DFT results

monoclinic Al1 Cd3 Cu8 Gd1 S12 Se4 Sn3 [Pm, No. 6] by r²SCAN => computed energy band gap 0.33 eV
tetragonal B2 Fe4 Ge1 Si1 [I4/mcm, No. 140] by r²SCAN => mean atomic volume 10.1 A^3/atom
(0001)-oriented trigonal Bi2 S2 Se1 surface [P321, No. 150] by r²SCAN+rVV10 => ionisation energy 6.36 eV
monoclinic Ag₄V₂O₇ (silver pyrovanadate) [C2, No. 5] by r²SCAN => density 5.97 g/cm^3, E_coh 4.58 eV per atom
tetragonal Hf1 Mo1 O6 Ta1 [P4₂nm, No. 102], start: r²SCAN by spin-polarised G0W0 from r²SCAN => r²SCAN-based G₀W₀ offset of the lowest unoccupied d level above the conduction band edge 0.00 eV
FeGa5 [I4/mcm], (110) surface by r²SCAN => work function Φ 4.42 eV
B2SeS [Cm] by the study of doping limits (r²SCAN+rVV10, against HSE06's band edges) => p-type Fermi-level pinning energy above the valence-band maximum -1.57 eV, n-type Fermi-level pinning position below the conduction band edge 0.22 eV
(001)-oriented monoclinic Te48 Zr25 surface [P2/m, No. 10] by r²SCAN => adsorption energy E_ads of F at the r2SCAN level -2.54 eV
Ni31MnO32 [Immm] by r²SCAN+U => mean atomic volume 9.2 A^3/atom
(001)-oriented tetragonal Al8 Hg1 Ir9 surface [P4/nmm, No. 129], slab: large by RPBE => ΔE_O (RPBE) 2.30 eV, OOH adsorption energy (RPBE) 4.07 eV, RPBE adsorption energy of O relative to that of OOH -1.77 eV
tetragonal Ba1 Ca1 O4 [P4/mbm, No. 127] by HSE => computed energy band gap 3.61 eV
trigonal La4 O19 Pt6 [P3̄m1, No. 164] by r²SCAN => first-step weight loss due to O₂ release 2.9 %
Ti4Au2SiC2 [P63/mmc] by r²SCAN => ΔH_f -0.75 eV per atom
trigonal Hg6 N5 Ti8 [P3̄m1, No. 164] by r²SCAN => ⟨γ⟩_Wulff 0.61 J/m², Wulff area fraction of the main facet family 68 %, Wulff shape flatness 3.88, elongation of the equilibrium morphology 1, particle sphericity from the Wulff construction 0.66, formation energy at a particle size of 5 nm -1.002 eV per atom
trigonal As6 Ca20 Hg1 Pb1 Se18 Sn6 [P3̄1m, No. 162] by r²SCAN+rVV10 => ⟨γ⟩_Wulff 0.37 J/m², Wulff area fraction of the main facet family 51 %, Wulff shape flatness 2.83, elongation of the equilibrium morphology 1, particle sphericity from the Wulff construction 0.71, formation energy at a particle size of 5 nm -1.607 eV per atom
hexagonal Al3 C3 Cr1 [P6₃/mmc, No. 194], neutral carbon vacancy, C-rich by r²SCAN => defect formation enthalpy ΔH_f 1.44 eV